Computed values

With r2SCAN+rVV10, we obtain for Hg₂InNbF₆ (R3, rhombohedral) a mass density of 6.82 g/cc, a formation energy with respect to competing phases of 34 meV atom⁻¹, a crystal binding energy relative to isolated atoms of 4.01 eV/atom and a N(EF) of 0.07 per eV per atom. With r2SCAN meta-GGA, we obtain for double perovskite LiLa₂SbO₆ a mass density of 6.48 g/cc, a formation energy with respect to competing phases of -11 meV atom⁻¹ and a crystal binding energy relative to isolated atoms of 5.77 eV/atom. With DFT-LDA, we obtain for Lu₂RhIr (Fm-3m, cubic) a mass density of 15.23 g/cc and a N(EF) of 0.33 per eV per atom. With r2SCAN+rVV10, we obtain for In₄Sn (P3m1, trigonal) a mass density of 7.41 g/cc, a crystal binding energy relative to isolated atoms of 2.77 eV/atom and a N(EF) of 0.44 per eV per atom. With r2SCAN meta-GGA, we obtain for La₃H₂S₂ (R-3m, rhombohedral) a mass density of 5.41 g/cc, a crystal binding energy relative to isolated atoms of 4.91 eV/atom and a N(EF) of 0.417 per eV per atom. With r2SCAN meta-GGA, we obtain for Li₅PdSe (P4/mmm, tetragonal) a mass density of 3.25 g/cc, a crystal binding energy relative to isolated atoms of 2.75 eV/atom and a N(EF) of 0.204 per eV per atom. Calculations on IrGaSi (F-43m) with DFT (PBE) yield a mass density of 9.71 g/cc, a formation energy with respect to competing phases of 138 meV atom⁻¹, a crystal binding energy relative to isolated atoms of 5.22 eV/atom and a N(EF) of 0.58 per eV per atom. Calculations on YGaH₂ (Cmcm, orthorhombic) with r2SCAN meta-GGA yield a mass density of 5.55 g/cc, a formation energy with respect to competing phases of 103 meV atom⁻¹, a crystal binding energy relative to isolated atoms of 3.48 eV/atom and a N(EF) of 0.10 per eV per atom.